Computed values

DFT (PBEsol) gives SnHfO4 (Cmmm, No. 65) (remark: without LO-TO splitting) a highest zone-center phonon of 762 cm-1. DFT (PBEsol) gives PbAg2AsI (P3m1, No. 156) ((0001) plane strained biaxially by +0.75%) a calculated band gap of 0.31 eV.